We ran PBEsol on CsRbIn2Br6 (Cm) and found that its polycrystalline transverse sound velocity is 0.884 km/s and its θD^el is 84.60 K.